Simulation summary

a tetragonal CoPtCu₂(110) slab (P4mm, No. 99) (3.8 Å film) was studied in DFT-PBEsol, where its mean distance to the nearest neighbour equals 2.408 Å, its distance between the film's outermost nuclei equals 1.972 Å and its shortest distance between two atoms equals 2.377 Å. Within DFT-r2SCAN, an orthorhombic ZrNb₂VN₄(100) slab (Imm2, No. 44) (5.9 Å film) is found to have a mean distance to the nearest neighbour of 2.041 Å, a distance between the film's outermost nuclei of 4.604 Å and a shortest distance between two atoms of 1.930 Å. Within r2SCAN+D3(BJ), a sheet of AsP (P21/m) (2 layers) is found to have a mean distance to the nearest neighbour of 2.320 Å, a height between the outermost atoms of 6.112 Å and a mean spacing of the layers of 4.670 Å. a rhombohedral Sc₆TaO₁₂(101̄1) slab (R3̄, No. 148) (11.8 Å film) was studied in DFT-r2SCAN, where its mean distance to the nearest neighbour equals 1.997 Å, its distance between the film's outermost nuclei equals 10.90 Å and its shortest distance between two atoms equals 1.930 Å. a tetragonal LaYInGa(110) slab (P4mm, No. 99) (7.8 Å film) was studied in DFT-r2SCAN, where its mean distance to the nearest neighbour equals 3.151 Å, its distance between the film's outermost nuclei equals 5.814 Å and its shortest distance between two atoms equals 3.006 Å. Within DFT-PBEsol, a rhombohedral chromium aluminium carbide(112̄0) slab (R3m, No. 160) (5.6 Å film) is found to have a mean distance to the nearest neighbour of 2.052 Å, a distance between the film's outermost nuclei of 4.317 Å and a shortest distance between two atoms of 1.864 Å. Within DFT-PBEsol, a tetragonal CoCu₃Al₅(100) slab (I4̄m2, No. 119) (6.0 Å film) is found to have a mean distance to the nearest neighbour of 2.399 Å, a distance between the film's outermost nuclei of 5.097 Å and a shortest distance between two atoms of 2.216 Å. A nanosheet of monoclinic Hf₂TiTe₆ (C2/m, No. 12) (1 layer) was studied in r2SCAN+D3(BJ), where its mean distance to the nearest neighbour equals 2.828 Å, its height between the outermost atoms equals 3.545 Å, its lattice constant a equals 3.914 Å and its lattice constant b equals 20.33 Å. a hexagonal RhAl₃(0001) slab (P6₃/mmc, No. 194) (3.9 Å film) was studied in DFT-r2SCAN, where its mean distance to the nearest neighbour equals 2.472 Å, its distance between the film's outermost nuclei equals 2.487 Å and its shortest distance between two atoms equals 2.457 Å. A (001)-cut slab of CoNi₂Al₂ (about 7 Å thick (on the ordered crystal's own axes), with Pt for the outermost Ni) was studied in DFT-PBEsol, where its mean distance to the nearest neighbour equals 2.500 Å, its height between the outermost atoms equals 6.160 Å and its distance from a replaced site to the nearest atom of the rest of the film equals 2.545 Å. a tetragonal K₃OBr(101) slab (P4/mbm, No. 127) (10.6 Å film) was studied in DFT-HSE06, where its mean distance to the nearest neighbour equals 2.644 Å, its distance between the film's outermost nuclei equals 11.69 Å and its shortest distance between two atoms equals 2.283 Å. Within DFT-r2SCAN, a rutile vanadium(IV) oxide(100) slab (P4₂/mnm, No. 136) (9.1 Å film) is found to have a mean distance to the nearest neighbour of 1.837 Å, a distance between the film's outermost nuclei of 8.761 Å and a shortest distance between two atoms of 1.744 Å. a monoclinic lanthanum titanium trioxide(001) slab (C2/m, No. 12) (5.8 Å film) was studied in DFT-r2SCAN, where its mean distance to the nearest neighbour equals 1.939 Å, its distance between the film's outermost nuclei equals 4.031 Å and its shortest distance between two atoms equals 1.773 Å. a monoclinic BaAuSbSe₃(010) slab (P2₁/m, No. 11) (6.1 Å film) was studied in DFT-r2SCAN, where its mean distance to the nearest neighbour equals 2.630 Å, its distance between the film's outermost nuclei equals 4.875 Å and its shortest distance between two atoms equals 2.443 Å. Within DFT-HSE06, the (100) surface of MgTiO3 (P-1) (15.1 Å film) is found to have a mean distance to the nearest neighbour of 1.834 Å, a distance between the film's outermost nuclei of 13.63 Å and a shortest distance between two atoms of 1.737 Å. a hexagonal Y₂AuCuSi₂(112̄0) slab (P6̄m2, No. 187) (8.3 Å film) was studied in DFT-r2SCAN, where its mean distance to the nearest neighbour equals 2.554 Å, its distance between the film's outermost nuclei equals 6.693 Å and its shortest distance between two atoms equals 2.352 Å. Within DFT-r2SCAN, a tetragonal PbTe₃(100) slab (P4/nmm, No. 129) (8.9 Å film) is found to have a mean distance to the nearest neighbour of 2.939 Å, a distance between the film's outermost nuclei of 7.527 Å and a shortest distance between two atoms of 2.694 Å. The (10-10) surface of Au2Cu (P-62m) (13.0 Å film) was studied in DFT-r2SCAN, where its mean distance to the nearest neighbour equals 2.660 Å, its distance between the film's outermost nuclei equals 11.18 Å and its shortest distance between two atoms equals 2.615 Å. a tetragonal NbRh₈(001) slab (I4/mmm, No. 139) (3.8 Å film) was studied in DFT-r2SCAN, where its mean distance to the nearest neighbour equals 2.558 Å, its distance between the film's outermost nuclei equals 1.792 Å and its shortest distance between two atoms equals 2.525 Å. a monoclinic Pd₆ZnIn₅(010) slab (C2/m, No. 12) (6.8 Å film) was studied in DFT-r2SCAN, where its mean distance to the nearest neighbour equals 2.697 Å, its distance between the film's outermost nuclei equals 4.803 Å and its shortest distance between two atoms equals 2.583 Å. Within DFT-PBEsol, a trigonal Cr₂SbTe₆(112̄0) slab (P3̄1m, No. 162) (3.5 Å film) (remark: not the ground state) is found to have a mean distance to the nearest neighbour of 2.673 Å, a distance between the film's outermost nuclei of 1.834 Å and a shortest distance between two atoms of 2.628 Å. Within DFT-r2SCAN, a tetragonal BaCaLa(100) slab (P4/nmm, No. 129) (3.9 Å film) is found to have a mean distance to the nearest neighbour of 3.564 Å and a shortest distance between two atoms of 3.369 Å. Within DFT-HSE06, a β-silver aluminium oxide(100) slab (10.7 Å film) is found to have a mean distance to the nearest neighbour of 1.853 Å, a distance between the film's outermost nuclei of 9.503 Å and a shortest distance between two atoms of 1.687 Å. Within DFT-PBEsol, a monoclinic yttrium disulfide(001) slab (P2₁/c, No. 14) (7.7 Å film) is found to have a mean distance to the nearest neighbour of 2.442 Å, a distance between the film's outermost nuclei of 6.662 Å and a shortest distance between two atoms of 2.134 Å. The (010) surface of BaMo2F8 (Immm) (12.5 Å film) was studied in DFT-HSE06 (remark: not the ground state), where its mean distance to the nearest neighbour equals 2.107 Å, its distance between the film's outermost nuclei equals 10.97 Å and its shortest distance between two atoms equals 1.997 Å. The (010) surface of La3GaSi (P21/m) (4.9 Å film) was studied in DFT-PBEsol, where its mean distance to the nearest neighbour equals 2.806 Å, its distance between the film's outermost nuclei equals 3.162 Å and its shortest distance between two atoms equals 2.499 Å. Within DFT-r2SCAN, a hexagonal BaAuSn(112̄0) slab (P6₃/mmc, No. 194) (7.0 Å film) is found to have a mean distance to the nearest neighbour of 2.955 Å, a distance between the film's outermost nuclei of 4.980 Å and a shortest distance between two atoms of 2.668 Å. Within DFT-r2SCAN, the (10-10) surface of V3Mo3Si2 (R32) (3.9 Å film) is found to have a mean distance to the nearest neighbour of 2.411 Å, a distance between the film's outermost nuclei of 2.401 Å and a shortest distance between two atoms of 2.306 Å. a trigonal Sc₃Ru₂Ir(101̄0) slab (P3̄m1, No. 164) (3.9 Å film) was studied in DFT-r2SCAN, where its mean distance to the nearest neighbour equals 2.491 Å, its distance between the film's outermost nuclei equals 3.128 Å and its shortest distance between two atoms equals 2.357 Å. Within DFT-r2SCAN, a tetragonal Ba₂Zn(110) slab (I4/mmm, No. 139) (14.3 Å film) is found to have a mean distance to the nearest neighbour of 3.400 Å, a distance between the film's outermost nuclei of 11.73 Å and a shortest distance between two atoms of 3.337 Å. an orthorhombic Zr₂VN₃(010) slab (Immm, No. 71) (4.5 Å film) was studied in DFT-PBEsol, where its mean distance to the nearest neighbour equals 2.139 Å, its distance between the film's outermost nuclei equals 2.659 Å and its shortest distance between two atoms equals 2.118 Å. a tetragonal Ti₄MnCo₅(110) slab (P4/mmm, No. 123) (4.2 Å film) was studied in DFT-PBEsol, where its mean distance to the nearest neighbour equals 2.337 Å, its distance between the film's outermost nuclei equals 2.181 Å and its shortest distance between two atoms equals 2.309 Å.